Calculated properties

We ran r2SCAN on La6Ir2In in C2/m and found that its electric field gradient V_zz at Ir is 29.9 ×10²¹ V/m², its EFG asymmetry (Ir) is 0.24, its magnitude of the Ir quadrupole coupling constant is 590 MHz and its frequency of the uppermost Ir NQR line is 298 MHz.